With DFT-PBEsol, we obtain for WNb2Ge2Si4 (C2/m, monoclinic) (+1% [001] uniaxial strain) an atomic volume of 15 Å³/atom.
Calculations on Fe2PdMn6 (C2/m) (+1.6% biaxial strain in the (001) plane) with DFT-PBEsol (remark: not the ground state; doubtful) yield an atomic volume of 11 Å³/atom.
With MACE-MPA-0 (machine-learned potential), we obtain for Ni9AuSn2 (P4/mmm, tetragonal) an atomic volume of 13 Å³/atom.
Calculations on RbKCu4Cl4I2 (Pm, monoclinic) (+4.5% (100) biaxial strain) with DFT (r2SCAN) yield an atomic volume of 27 Å³/atom.